Formula, Space group, Case, Theory, Result
Pb3SiGe2C6, P31m, -, DFT (PBE), V/N 15.1 Å³ per atom
ordered YSc0.5In0.5N2, I-4m2, "Si_{N} (next to 1 In, 2 Sc and 3 Y), on 1 of 16 sublattice sites", DFT (LDA), calculated HOMO-LUMO gap 0.000 eV